Simulation summary

crystal  space group  system  experiment  theory  remark  result
TaMo3Ge4Si4  Pm  neutral Si vacancy (next to 3 Ge, 3 Mo, 2 Si and 2 Ta), 24-atom cell  -  PBEsol  -  density of states within about 0.4 eV of the Fermi energy 0.426 states/eV per atom
PdCuIn4  I422  neutral Pd vacancy, 24-atom cell, from the pure elements  -  r2SCAN  -  formation energy 1.59 eV
ordered VW0.5Mo0.5Si4  P2/m  Ti atom occupying a vanadium lattice site (Ti_V) (site 2 of 2), site fraction 1/4  -  HSE06  -  density of states within about 0.4 eV of the Fermi energy 0.257 states/eV per atom
ZrPd2Si2  I4/mmm  -  -  PBEsol  -  density of states within about 0.4 eV of the Fermi energy 0.515 states/eV per atom
MgZnO2  I-42d  under +0.75% of biaxial strain in the (001) plane  -  PBEsol  -  lattice parameter a 4.576 Å; length of lattice vector c 9.089 Å
Cs2KIrF6  Fm-3m  -  -  r²SCAN+SOC  -  electron effective mass m* 1.89 m0
MgMoF6  C2/m  -  -  r²SCAN+D3(BJ)+SOC  -  maximum spin magnetic moment on a single atom 1.725 Bohr magnetons; largest single-atom μ_orb (magnitude) 0.070 Bohr magnetons
ordered Hf2.5Zr1.5PtCu  Cm  -  -  MACE-MPA-0 (machine-learned potential)  -  S-wave velocity of the polycrystalline material 2.066 km/s; Debye temperature (elastic) 256.9 K
Nb4GaS8  F-43m  neutral interstitial O (O_i), supercell size: 26 atoms  -  PBEsol  -  density of states within about 0.4 eV of the Fermi energy 0.355 states/eV per atom
ThTl2F6  P-62m  neutral Tl monovacancy (V_Tl), 27-atom cell, chemical potentials of the pure elements  -  SevenNet-0 (machine-learned potential)  -  formation energy 1.85 eV
D03 triiron aluminide  -  -  ordered moment = 2.14 μB (for Fe, Fe I site)  TM  -  density of states within about 0.4 eV of the Fermi energy 0.938 states/eV per atom; near-EF spin polarization -45.16 %; maximum spin magnetic moment on a single atom 2.381 Bohr magnetons
ScHf3Pt12  P4/mmm  neutral Pt monovacancy (V_Pt) (site 2 of 5), 32-atom cell, chemical potentials of the pure elements  -  MS1  doubtful: it includes the strain energy of another functional's geometry  formation energy 2.70 eV
Pt3Pd7 (100) surface  C2/m  film 13.7 angstroms in thickness  -  MS-PBEl  -  density of states within about 0.2 eV of the Fermi energy 1.807 states/eV per atom
SrCa2YSe4  P2/m  neutral Sr-on-Ca antisite (site 2 of 2), 32-atom cell, from the pure elements  -  r2SCAN  -  formation energy 0.15 eV
MgSnAt4  -  neutral Sn monovacancy (V_Sn) in a sheet, supercell size: 36 atoms  -  HSE06  -  CBM depth below vacuum 5.76 eV
Y2PdGe  Amm2  -  -  HSE12  -  theoretical VBM–CBM gap 0.00 eV
LaPt2Al3  P6/mmm  -  -  HSE12  -  density of states within about 0.4 eV of the Fermi energy 0.389 states/eV per atom
Ba3Au8Sn3  P-1  -  -  r2SCAN  -  lattice parameter a 4.703 Å; b 9.206 Å; length of lattice vector c 9.488 Å
Cs2PbCl2Br2 (100) surface  I4/mmm  film 14.0 angstroms in thickness  -  HISS  -  theoretical lowest direct band-gap energy E_dir 3.891 eV
PtAgCu6  P4/mmm  neutral Cu vacancy (next to 4 Ag and 8 Cu), 32-atom cell, from the pure elements  -  PET-MAD-S 1.6 (machine-learned potential)  -  formation energy 0.85 eV
Sr8AuAs5  I-4  Ca atom occupying a Sr lattice site (Ca_Sr) (site 2 of 2), site fraction 1/16  -  HSE06  -  theoretical width of the largest electronic gap close to EF 1.513 eV; theoretical energy gap between occupied and unoccupied states 1.513 eV
SrNi2Sb2 (100) surface  P4/nmm  film 8.9 angstroms in thickness  -  HSE06  doubtful: it includes the strain energy of another functional's geometry  E_surf 0.72 J/m2
NbWCo4  F-43m  -  -  r2SCAN  -  density of states within about 0.4 eV of the Fermi energy 1.020 states/eV per atom; near-EF spin polarization -16.10 %; maximum spin magnetic moment on a single atom 1.768 Bohr magnetons
Ag3NO3Se  R3c  As atom occupying a N lattice site (As_N), site fraction 1/4  -  r2SCAN  -  substitution energy -1.09 eV